{"compound": "monoclinic ZrO2", "space_group": "P21/c", "system": "Mg on Zr's site next to Ti on Zr's site, charge -1, spin 1/2, about C1 symmetry, nucleus: O with 1 Mg at 2.17 Å and 2 Zr at 2.21 to 2.26 Å, with the most spin", "method": "DD-PBE0 on HSE06 geometries", "remark": "this charge is never the stable one", "isotropic part of the ¹⁷O hyperfine tensor [MHz]": -40.6, "¹⁷O dipolar hyperfine coupling T (A∥ = a_iso + 2T) [MHz]": -124, "¹⁷O quadrupole coupling constant [MHz]": -14.6, "∫(ρ↑ − ρ↓) dV over the atom's Voronoi cell [electrons]": 0.846}
{"compound": "alpha-alumina", "system": "Os incorporated on the Al sublattice, charge 0, spin 1/2, about C3 symmetry, nucleus: O with 4 Al at 1.84 to 1.98 Å, 3.85 Å from the atom with the most spin, mean of 3 alike", "method": "PBEsol on HSE06 geometries", "isotropic part of the ¹⁷O hyperfine tensor [MHz]": -1.76, "¹⁷O dipolar hyperfine coupling T (A∥ = a_iso + 2T) [MHz]": -0.49, "¹⁷O quadrupole coupling constant [MHz]": 2.13, "∫(ρ↑ − ρ↓) dV over the atom's Voronoi cell [electrons]": 0.002}
{"compound": "monoclinic hafnium oxide", "space_group": "P2₁/c", "system": "complex of Nb incorporated on the Hf sublattice and F incorporated on the O sublattice, charge -1, spin 1/2, on the O site with 3 Hf at a mean 2.08 Å, about C1 symmetry, nucleus: O with 3 Hf at 2.12 to 2.20 Å and 1 Nb at 2.28 Å, 2.28 Å from the atom with the most spin", "method": "DFT-HSE06", "remark": "this charge is never the stable one", "isotropic part of the ¹⁷O hyperfine tensor [MHz]": 2.33, "¹⁷O dipolar hyperfine coupling T (A∥ = a_iso + 2T) [MHz]": -3.46, "¹⁷O quadrupole coupling constant [MHz]": -1.02, "asymmetry of the EFG tensor": 0.07, "∫(ρ↑ − ρ↓) dV over the atom's Voronoi cell [electrons]": 0.044, "PAW-sphere p spin population of the atom [electrons]": 0.009}